DFT results

Formula  Space group  System  Method  Minimum B-Mo distance [angstrom]
Mo  Im-3m  Al-B pair (Al on Mo's site and interstitial B), 108-site supercell, 2.21 Å apart, sharing 4 host neighbours, B beside 5 Mo  r2SCAN  1.98